Calculated properties

Ru(TMM)(CO)3/O2/H2 ABC-type thermal ALD process for Ru on Ru(0001), doses: 10 Pa for 2 s then 100 Pa for 10 s then 100 Pa for 10 s, with 5 s purges, tmm: trimethylenemethane | a mean-field microkinetic model on r²SCAN+rVV10//rev-vdW-DF2 (worse than guessing on published processes) (remark: this model missed its lab check; the model has no sink for the precursor's carbon, so any that stays limits growth; no growth of Ru, with solid RuO2 favoured; that may be false, as this functional puts deposition too far uphill) | net Ru loading per cycle at T = 100 °C: 0.00 atoms/nm²